Cr₂Si (I4/mcm), (112) face | r²SCAN | surface energy 1.64 J m⁻²
SrTm₂O₄ (Cmcm), (110) face | r²SCAN | surface energy 1.29 J m⁻²